Calculated properties

With r2SCAN linear response, mean field, we obtain for Ca2CuO3 [Immm] a mean-field Néel temperature by linear response of 490 K.
With r2SCAN+U+rVV10, we obtain for VWCl6 [P-31m] a density of 3.77 g/cm³ and an energy above competing phases of 54 meV/atom.
Calculations on La(CN2)Cl [P21/m] with DFT-PBE yield a calculated band gap of 3.21 eV.
Calculations on Ba2(BO3)(NO3) [Pmn21] with DFT-r2SCAN yield a net magnetic moment of 0.00 μB/atom.
With DFT-PBE, we obtain for RhIrIn2 [P4/mmm] a density of 12.75 g/cm³, an energy above competing phases of 41 meV/atom, a cohesive energy of 4.64 eV/atom and a states at Fermi level of 0.33 per eV per atom.
With DFT-PBE, we obtain for YbNiH [Cmcm] a formation energy of -0.26 eV/atom.
With DFT-r2SCAN, we obtain for zinc cyanamide [R-3m] a net magnetic moment of 0.00 μB/atom.
Calculations on ArCrI3 [P63/mmc] with DFT-PBE yield a volume of 49.4 Å³/atom.
Calculations on BaCuTh2S5 [I4/mcm] with DFT-HSE06 yield a calculated band gap of 0.00 eV.
With DFT-r2SCAN, we obtain for PaNiP [P-6m2] a net magnetic moment of 0.00 μB/atom.
With DFT-r2SCAN, we obtain for bismuth(III) arsenate [P21/m] a calculated least direct gap of 4.24 eV.
With DFT-r2SCAN, we obtain for inverse perovskite Ca3PbO a bulk modulus of 58 GPa.
With DFT-PBE, we obtain for TbPd4In3 [P4/mmm] a bulk modulus of 108 GPa.
With r2SCAN+U, we obtain for CsMoCl4 [Amm2] a net magnetic moment of 0.00 μB/atom.
With r2SCAN+U, we obtain for NaCuFe2O4 [P-3m1] a formation energy of -1.53 eV/atom.
Calculations on HgZnS2 [I-42d] with DFT-r2SCAN yield a formation energy of -0.59 eV/atom.
Calculations on LiTaTeO6 [P-1] with DFT-r2SCAN yield a calculated least direct gap of 3.09 eV.
With r2SCAN+U, we obtain for MnNbF6 [Fm-3m] a density of 3.17 g/cm³ and an energy above competing phases of 7 meV/atom.
Calculations on FeB-type titanium monoboride with DFT-r2SCAN yield a bulk modulus of 216 GPa.
Calculations on lanthana [Pnma] with DFT-HSE06 yield a calculated band gap of 3.80 eV. Measurements on La2O3 (P-3m1) find a band gap of 6.0 eV (indirect, approximate).
With r2SCAN+U fit to orders, Monte Carlo, we obtain for MnPtF6 [R-3] a Néel temperature by the fit to orders of 17 K.
With DFT-r2SCAN, we obtain for 4H hexagonal perovskite barium rhodate a net magnetic moment of 0.20 μB/atom.
With DFT-HSE06, we obtain for NaLiSnTe2 [P4/nmm] a calculated band gap of 1.02 eV.
Calculations on MnSO3F2 [Cc] with r2SCAN+U yield a volume of 14.3 Å³/atom.